DFT results

Compound & Space group & Case & Method & Result \\
\hline
Ti3MoSi4 & Pmmm & -1.5% biaxial strain in the (001) plane & r²SCAN & lattice parameter a 3.469 angstrom; cell length b 4.286 angstrom; c-axis length 7.631 angstrom; crystallographic density D$_x$ 5.150 g cm⁻³; mean nearest-neighbour (NN) spacing 2.575 angstrom; shortest Ti nearest-neighbour distance 2.572 angstrom \\
Gd2CuPtAl8Ge4 & C2/m & - & GGA-PBEsol & lattice parameter a 20.67 angstrom; cell length b 4.135 angstrom; c-axis length 7.155 angstrom; crystallographic density D$_x$ 5.903 g cm⁻³; mean nearest-neighbour (NN) spacing 2.559 angstrom; conventional unit cell angle β 96.68 deg \\